Task: estimate the r2SCAN+rVV10 result for a free-standing (100) slab of polar orthorhombic (Pca21) Hf₀.₅Zr₀.₅O₂ with 4 cation layers (bare slab with optimized in-plane lattice, c as the polar axis, Hf planes alternating with Zr planes, areas and positive/negative faces defined as cut) (remark: not checked against measurements; the film left that phase as it relaxed, and what it became depends on the search).
Answer: mean bond length in cation plane 1 from the P+ surface 2.066 Å, mean bond length in cation plane 2 from the P+ surface 2.117 Å, mean bond length in cation plane 3 from the P+ surface 2.117 Å and mean bond length in cation plane 4 from the P+ surface 2.066 Å

Q: What does transition-state theory on r2SCAN+rVV10 give for the reaction Hf(OtBu)4 → Hf(OtBu)3* + OtBu* (Hf(OtBu)4 = tetrakis(tert-butoxo)hafnium) on pristine Ru(0001) (1.57 nm² supercell, gas pressure 10 Pa) (remark: this method missed its lab check on sticking probabilities; a lower path may exist; crowded by its periodic images; the saddle may be that of another motion)?
A: The log10 of the net rate per site in s⁻¹ at 150 °C, for this reaction in the absence of competing ones is 4.1, the log10 of the net rate per site in s⁻¹ at 250 °C, for this reaction in the absence of competing ones is 4.0, the log10 of the net rate per site in s⁻¹ at 350 °C, for this reaction in the absence of competing ones is 3.9 and the log10 of the net rate per site in s⁻¹ at 450 °C, for this reaction in the absence of competing ones is 3.7.

Q: What does RPBE//rev-vdW-DF2 give for SiCl₂* on tetragonal MoSi₂(110) (Mo/Si termination) (remark: the same calculation in rev-vdW-DF2 missed its lab check)?
A: The adsorbate binding energy (negative = attractive) is -1.70 eV and the formation energy (gas-phase references: HCl, SiH₄, H₂) is -1.78 eV.

Q: What does optB88-vdW//rev-vdW-DF2 give for the reaction Ta((CH3)3CN)(N(CH3)2)3(NH)* + H* → Ta((CH3)3CN)(N(CH3)2)2(NH)* + HN(CH3)2* on N-terminated ε-TaN(10-11) (remark: the same calculation in rev-vdW-DF2 missed its lab check; a much lower path may exist)?
A: The ΔE‡ from the separately adsorbed reactants is 2.61 eV.

Task: estimate the HSE06 on r2SCAN geometries result for an In atom (bonded to 5 O and 1 H; to 6 O without the defect; 1.93 Å from the defect) at an O vacancy holding one H (charge +1; as H on metal; the missing O was bonded to 1 In and 3 Zn; nearest metals Zn at 1.8 Å, In at 2.1 Å, Zn at 2.4 Å, Zn at 2.4 Å and In at 3.6 Å) in amorphous In-Ga-Zn-O (In:Ga:Zn = 5:1:6) (remark: such values missed their lab check, which had only other elements; a learned potential made the glass).
Answer: ¹¹⁵In quadrupolar coupling constant C_Q 82 MHz

Q: What does PBEsol ΔSCF on r2SCAN+rVV10 geometries give for a clean monoclinic ZrO₂(1̄11) slab (remark: its lab check passed, but had no case like this; its calibration, in a metal, may not carry over)?
A: The interior Zr 3d5/2 BE (depth ≈ 4 Å, vs. E_vac, one-point calibration to experiment) is 186.43 eV.

Task: estimate the r2SCAN-D4//ωB97X-D3(BJ) result for the F⁻ + O channel in DEA to gaseous OF (remark: not checked against measurements).
Answer: thermochemical threshold E_th(0 K) -0.84 eV

Q: What does DFT-HSE06 give for Ti on Si's site next to a vacancy of N in beta-Si3N4 (P63/m) (charge 0, spin 1/2, on the N site with 3 Si at a mean 1.73 Å, about Cs symmetry, nucleus: N with 3 Si at 1.73 to 1.75 Å, 3.51 Å from the atom with the most spin, mean of 2 alike)?
A: The l = 1 component of the spin population in the atom's PAW sphere is 0.012 electrons.

Q: What does rev-vdW-DF2 give for CCCHCC(a) → CHCC(a) + C2(a), θ-CuAl₂(001), Al termination (remark: this method missed its lab check)?
A: The activation energy (E_a) relative to the adsorbed reactant state is 0.74 eV.

Q: What does PBEsol ΔSCF on r2SCAN geometries give for substitutional germanium on the yttrium site (Ge_Y) in cubic Y₂O₃ (charge +1, on the Y site with 6 O at 2.25 to 2.33 Å, atom: O with 1 Ge at 1.82 Å and 3 Y at 2.50 to 2.55 Å, 1.8 Å from the defect) (remark: such values missed their lab check)?
A: The O 1s core-level binding energy shift from the defect-free crystal is 1.12 eV.

Q: What does r2SCAN ΔSCF on r2SCAN+rVV10 geometries give for a C atom (in C4H11NSi; bonded to 2 H and Si) of the adsorbed product of the step O-SiMe2(NMe2)* + H → O-SiMe(NMe2)(CH2)* + H2 (earlier: SiMe2(NMe2)2 binds at O-H and loses NMe2 as HNMe2) on α-cristobalite SiO2(101) with 4.9 single silanols per nm² (coverage 0.61 per nm²) (remark: not checked against measurements; the product may have lower forms; about the mean of a spin-split line)?
A: The initial-state contribution to the C 1s core-level shift relative to C bonded to 3 H and Si in gas-phase SiMe2(NMe2)2 is 1.45 eV.

Task: estimate the LC-ωPBE-D3(BJ)/SMD//B3LYP-D4 with no outer waters result for the aqueous conversion of [Zn(C3H4N2)(OH)(H2O)3]⁺ (trigonal bipyramidal, singlet, ligand bound by 1 ring N, protonated at ring N) to [Zn(C3H3N2)(H2O)5]⁺ (octahedral, singlet, ligand bound by 1 ring N) (balanced by liquid water; ligand, in any protonation state: pyrazole) (remark: not checked against measurements).
Answer: ΔG°(25 °C) 17.5 kJ/mol

Task: estimate the scalar-relativistic r2SCAN result for an isolated pair of neutral K and Te atoms (lowest electronic state found, classical scattering by the repulsive part of the potential, by centre-of-mass energy) (remark: not checked against measurements).
Answer: transport cross-section σ_tr at E = 100 eV 4.91 Å², transport cross-section σ_tr at E = 300 eV 2.89 Å², transport cross-section σ_tr at E = 1000 eV 1.44 Å² and transport cross-section σ_tr at E = 3000 eV 0.706 Å²

Task: estimate the DFT (LDA) result for monoclinic P21/c Hf₀.₅Zr₀.₅O₂ doped with 6.25% Ce on the cation sites (Hf₁₅Zr₁₅Ce₂O₆₄ SQS supercell, one configuration, matched to the polar phase's (111) plane at +1% biaxial strain, own lowest-energy orientation) (remark: not checked against measurements).
Answer: mean static k value at fixed strain 20.7, static permittivity normal to the film at fixed strain, with its long axis at about 55° to the film's normal, its twofold axis at about 55° to the film's normal and the normal within its obtuse angle 21.7, direction-averaged optical permittivity 5.50, smallest principal static relative permittivity, strain-clamped 18.5, intermediate principal static dielectric constant at constant strain 21.0 and largest principal static ε_r at constant strain 22.6

Q: What does rev-vdW-DF2 give for the reaction CH2CCH* → CHCCH* + H* on Cu(111) (remark: not checked against measurements)?
A: The Δ_rE for separately adsorbed species is 0.58 eV.

Q: What does scalar-relativistic PBE0 give for an isolated pair of neutral Se and Ta atoms (lowest electronic state found, relative to the separate atoms) (remark: not checked against measurements; lacks spin-orbit coupling, which matters here)?
A: The interatomic potential energy U(r) at r = 1.6 Å is 9.582 eV, the interatomic potential energy U(r) at r = 1.8 Å is -0.058 eV and the interatomic potential energy U(r) at r = 2 Å is -3.848 eV.

Task: estimate the DFT-HSE06 result for a copper substitutional (Cu_Si) in Si (q = -1) (remark: rough, as its electronic state depends on the k-points).
Answer: d_Cu–Si (4 nearest Si) 2.30 Å

Q: What does DFT-r2SCAN give for a Zn atom (bonded to 4 O at 1.94 to 2.09 Å) in amorphous In-Ga-Zn oxide (In:Ga:Zn = 2:1:1) (defect-free, quenched sample 5) (remark: such values missed their lab check; a learned potential made the glass)?
A: The electric quadrupole interaction constant C_Q(⁶⁷Zn) is 20.7 MHz and the electric field gradient asymmetry parameter is 0.79.

Q: What does transition-state theory on optB88-vdW//r2SCAN+rVV10 give for the reaction HfCl4 → HfCl3* + Cl* at a full inhibitor layer of CF3COOH (bound by CF3COOH → C2OF3* + O* + ½ H2; 3.4 per nm²), less one molecule per cell, on pristine W(110) (1.48 nm² supercell, gas pressure 10 Pa) (remark: not checked against measurements; an unconfirmed saddle; the product can fall back, so it assumes a further step that takes 1 s; with estimated vibrations)?
A: The log10 of the net rate per site in s⁻¹ at 150 °C, for this reaction in the absence of competing ones is 4.2, the log10 of the net rate per site in s⁻¹ at 250 °C, for this reaction in the absence of competing ones is 3.1 and the log10 of the net rate per site in s⁻¹ at 350 °C, for this reaction in the absence of competing ones is 0.4.

Q: What does DFT-PBEsol give for a periodically repeated stack of (001)-oriented TiO₂ and ZrO₂ layers on a common anatase lattice (1 and 1 cation planes in turn, stress-free, space group C2, the ideal anatase cell's axes a ≤ b) (remark: not checked against measurements)?
A: The lattice constant a is 3.909 Å, the b-axis length is 3.909 Å, the lattice parameter c is 10.071 Å, the V_f.u. is 38.46 Å³ and the largest deviation of α, β or γ from 90° is 0.5 deg.

Task: estimate the r2SCAN+rVV10//rev-vdW-DF2 result for CH₂CH* → CH₂C* + H* on the Si-terminated tetragonal WSi₂(112) surface (remark: the same calculation in rev-vdW-DF2 missed its lab check; the barrier may be too low, as DFT didn't follow the whole path).
Answer: activation energy (E_a) relative to the adsorbed reactant state 1.08 eV

Q: What does transition-state theory on optB88-vdW//r2SCAN+rVV10 give for bis(cyclopentadienyl)dimethylhafnium adsorbed on a full inhibitor layer of bis(dimethylamino)dimethylsilane (bound by SiMe2(NMe2)2 + H* → SiC4H12N* + C2H7N; 1.7 per nm²) on OH-terminated amorphous HfO₂ (6.7 OH nm⁻²) (1.19 nm² supercell, gas pressure 10 Pa) (remark: not checked against measurements; one patch of a glass that a learned potential made; with estimated vibrations)?
A: The log10 θ_mol,eq (fractional, non-reactive) at 250 °C is -6.9.

Task: estimate the scalar-relativistic LDA result for the isolated neutral As–Pb diatomic system (collision: head-on, energy: CM frame, electronic state: lowest found) (remark: not checked against measurements).
Answer: closest-approach distance at 300 eV 0.941 Å, closest-approach distance at 1000 eV 0.698 Å and closest-approach distance at 3000 eV 0.511 Å

Q: What does DFT-HSE06 give for a complex of substitutional germanium on the gallium site and a vacant gallium site (Ge_Ga–Va_Ga) in β-Ga₂O₃ (#12) (charge 0, spin 1, on the Ga site with 4 O at a mean 1.84 Å and the Ga site with 4 O at a mean 1.84 Å, about C2h symmetry, nucleus: Ga with 4 O at 1.83 to 1.88 Å, 3.25 Å from the atom with the most spin, mean of 4 alike) (remark: the isotropic part lacks core polarization)?
A: The gallium-69 hyperfine parameter along the principal axis of weakest coupling is -1.15 MHz, the ⁶⁹Ga principal hyperfine coupling constant (second largest in magnitude) is -1.72 MHz and the ⁶⁹Ga principal hyperfine coupling constant (largest in magnitude) is -1.79 MHz.

Task: estimate the CCSD(T) with measured sublimation enthalpies result for the reaction Mo(CH2CHCH2)Cp(CO)2(g) + 3 CH3CH(CH3)OH(g) → Mo(s) + 3 CH3C(CH3)O(g) + 8/3 CH3CHCH2(g) + 2 CO(g).
Answer: change in enthalpy on reaction, ΔH, at 298 K 1.46 eV

Q: What does r2SCAN+rVV10 + SOC give for Sb on Sn's site beside a vacancy of S in free-standing monolayer 1T-SnS2 (remark: such values missed their lab check)?
A: The (+2/+1) double donor level above the valence band is -0.35 eV, the (+2/+1) double donor level below the conduction band is 2.31 eV, the (+2/+1) charge transition level relative to the vacuum level is -7.47 eV, the (+1/0) donor level above the valence band is 1.45 eV, the (+1/0) donor level below the conduction band is 0.51 eV and the (+1/0) charge transition level relative to the vacuum level is -5.66 eV.

Q: What does r2SCAN+rVV10 give for HfI4 adsorbed on bare NiSi(010), in the setting Pnma, whose b is the shortest axis (coverage 0.89 per nm², intact) (remark: partly dissociated, with a bond stretched by over 18%; the thin slab distorts; the surface is metastable, as it has a lower form; at best metastable, as a reacted form is lower in r2SCAN+rVV10)?
A: The surface distortion energy is 0.45 eV, the adsorbate strain energy (distortion/interaction analysis) is 4.69 eV, the E_int between the deformed adsorbate and surface is -8.11 eV, the nonlocal dispersion contribution to the adsorption energy is -1.03 eV, the change in vibrational zero-point energy (ZPE) due to adsorption is 0.01 eV and the highest harmonic ν̃ of the adsorbate is 164 cm-1.

Q: What does r2SCAN-D4//ωB97X-D3(BJ) give for ZnHBr → ZnBr + H (gas phase) (remark: not checked against measurements)?
A: The energy required to break the bond at T = 0 K is 3.27 eV.

Task: estimate the ωB97X-D3(BJ) result for the transition state of the gas-phase protolysis Zn(C2H5)2 + HI → Zn(C2H5)I + C2H6 (singlet path).
Answer: length of the breaking Zn–C bond 2.06 Å, Zn-C Mayer bond order (breaking bond) 0.74, length of the breaking H–I bond 1.79 Å, H-I Mayer bond order (breaking bond) 0.63, length of the developing zinc–iodine bond 2.94 Å and BO_Mayer(Zn–I) of the forming bond 0.29

Q: What does HSE06 on r2SCAN geometries give for an In atom (bonded to 6 O; to 5 O without the defect; 3.31 Å from the defect) at an O vacancy holding one H (charge +1; as H on metal; the missing O was bonded to 3 In; nearest metals In at 1.6 Å, In at 2.2 Å, In at 2.4 Å, In at 3.1 Å and In at 3.8 Å) in In₂O₃ with an amorphous structure (remark: such values missed their lab check, which had only other elements; a learned potential made the glass; includes a lasting rearrangement of the glass)?
A: The ¹¹⁵In quadrupolar coupling constant C_Q is 158 MHz.

Task: estimate the RPBE-D3//r2SCAN+rVV10 result for HfCl₄ adsorbed at the bare (100) facet of MgO (molecularly adsorbed at 0.71 per nm²) (remark: not checked against measurements; a bond of the surface opens).
Answer: electronic adsorption energy ΔE_ads, exothermic negative -2.16 eV

Q: What does DFT-r2SCAN give for the Ta adatom on Ta₂Si(101) (CuAl₂-type, Si/Ta-terminated) (most stable bulk-truncated termination) (remark: not checked against measurements; its lowest form is Ta on Si's site plus Si adatom; this ideal face wouldn't be stable in equilibrium)?
A: The jump attempt frequency along [1̄1̄1] in Vineyard's harmonic transition state theory is 57 THz and the magnitude of the imaginary mode frequency at the saddle point for the hop along [1̄1̄1] is 1.2 THz.